r²SCAN+rVV10 predicts that NaCl-type Al₀.₆₇Sc₀.₃₃N with magnesium substituting for 18.8% of the cations and charge-balancing vacancies at 6.25% of the nitrogen positions (cell and ions relaxed to zero stress, single Al₂₃Sc₁₆Mg₉N₄₅ SQS cell) has a volume per cation site of 19.75 Å³.
r²SCAN+rVV10 predicts that wurtzite AlN with Gd on 8.33% of the cation sites (stress-free, one quasi-random Al44Gd4N48 cell, uniform polarization reversal through the layered hexagonal structure) (remark: 4f levels left out) has a volume per cation site (at the transition state) of 20.76 Å³, a c/a ratio (at the transition state) of 1.273 and a computed band gap (at the transition state) of 3.09 eV.
r²SCAN+rVV10 predicts that polar orthorhombic (Pca21) ZrO2 with Er on 6.25% of the cation sites and compensating vacancies on 1.56% of the O sites ((001) film at +2% biaxial strain, one quasi-random Zr30Er2O63 cell) has a volume per cation site of 35.19 Å³, a mean polar displacement of the anions from their fluorite sites of 0.248 Å and a mean in-plane stress (positive if tensile) of 7.7 GPa.
r²SCAN+rVV10 gives gadolinium–scandium co-doped tetragonal Hf₀.₅Zr₀.₅O₂ (P42/nmc), on 6.25% and 6.25% of cation sites respectively, with 3.12% of O sites vacant as compensation (cell and ions relaxed to zero stress, single Hf₁₄Zr₁₄Gd₂Sc₂O₆₂ SQS cell) a volume per cation site of 33.39 Å³.
r²SCAN+rVV10 gives tetragonal P42/nmc ZrO₂ with La and Nb substituting 6.25% and 6.25% of the cations, respectively (cell and ions relaxed to zero stress, single Zr₂₈La₂Nb₂O₆₄ SQS cell) a volume per cation site of 34.25 Å³.
r²SCAN+rVV10 gives wurtzite GaN with Zn on 12.5% of the cation sites and Hf on 12.5% of the cation sites (stress-free, one quasi-random Ga36Zn6Hf6N48 cell, uniform polarization reversal through the layered hexagonal structure) a volume per cation site (at the transition state) of 23.06 Å³, a c/a ratio (at the transition state) of 1.397 and a computed band gap (at the transition state) of 1.30 eV.
r²SCAN+rVV10 gives Sn-doped t-HfO₂ (P42/nmc, 6.25% Sn on cation sites) (cell and ions relaxed to zero stress, single Hf₃₀Sn₂O₆₄ SQS cell) a volume per cation site of 33.26 Å³.
r²SCAN+rVV10 predicts that Hf₀.₅Zr₀.₅O₂ + 3.12 at.% Mg (cation basis), orthorhombic Pbca, antipolar, with 1.56% of O sites empty to balance the dopant charge (polar-phase (111) in-plane lattice, ε_∥ = +3%, this phase in its lowest-energy epitaxial orientation, single quasirandom Zr₁₆Hf₁₅MgO₆₃ supercell) has a volume per cation site of 34.60 Å³ and a mean in-plane stress (positive if tensile) of 11.0 GPa.
r²SCAN+rVV10 predicts that B1-phase Al₀.₇₅Sc₀.₂₅N with Y occupying 16.7% of cation sites (cell and ions relaxed to zero stress, single Al₂₈Sc₁₂Y₈N₄₈ SQS cell) has a volume per cation site of 20.50 Å³.
r²SCAN+rVV10 predicts that tetragonal (P42/nmc) Hf0.75Zr0.25O2 with Ba on 3.12% of the cation sites and compensating vacancies on 1.56% of the O sites (stress-free, one quasi-random Hf23Zr8BaO63 cell) (remark: the tetragonal cell is distorted, and is tetragonal only on average) has a volume per cation site of 33.44 Å³.
r²SCAN+rVV10 predicts that wurtzite Al₀.₇₅Sc₀.₂₅N with 8.33% Ga on the cation sublattice ((0001) film, in-plane biaxial strain -2%, a single quasi-random Al₃₂Sc₁₂Ga₄N₄₈ configuration) has a volume per cation site of 22.13 Å³, a c/a ratio of 1.621, a mean internal parameter u of 0.3810 and a mean in-plane stress (positive if tensile) of -7.5 GPa.
r²SCAN+rVV10 predicts that B-doped wurtzite AlN (16.7% of cations replaced), dopants in full columns along [0001] (Al₄₀B₈N₄₈ supercell, cell shape and volume relaxed to zero stress) has a volume per cation site of 19.06 Å³, a c/a ratio of 1.596 and a mean internal parameter u of 0.3830.
r²SCAN+rVV10 predicts that Ti-alloyed polar Pca2₁ HfO₂ with Ti on 6.25% of cation sites ((111) film, in-plane biaxial strain 0%, a single quasi-random Hf₃₀Ti₂O₆₄ configuration) has a volume per cation site of 32.80 Å³, a mean polar displacement of the anions from their fluorite sites of 0.284 Å and a mean in-plane stress (positive if tensile) of -0.2 GPa.
r²SCAN+rVV10 gives yttrium-doped Hf₀.₅Zr₀.₅O₂ in the polar Pca2_1 phase, Y on 6.25% of cation sites with compensating V_O on 1.56% of O sites ((111) film, in-plane biaxial strain +1%, a single quasi-random Hf₁₅Zr₁₅Y₂O₆₃ configuration) a volume per cation site of 34.25 Å³, a mean polar displacement of the anions from their fluorite sites of 0.263 Å and a mean in-plane stress (positive if tensile) of 3.6 GPa.
r²SCAN+rVV10 gives wurtzite Al₀.₆₇Sc₀.₃₃N with 16.7% La on the cation sublattice ((0001) layer, 0% biaxial strain, one quasi-random Al₂₄Sc₁₆La₈N₄₈ structure, lowest polarization-inversion path found with no constraint on the path, 48 formula units) a volume per cation site (at the transition state) of 26.38 Å³, a c/a ratio (at the transition state) of 1.527 and a computed band gap (at the transition state) of 2.55 eV.
r²SCAN+rVV10 predicts that B-doped layered hexagonal Al₀.₆₇Sc₀.₃₃N (8.33% of cation sites, layers held flat) (cell and ions relaxed to zero stress, single Al₂₈Sc₁₆B₄N₄₈ SQS cell) has a volume per cation site of 21.60 Å³ and a c/a ratio of 1.315.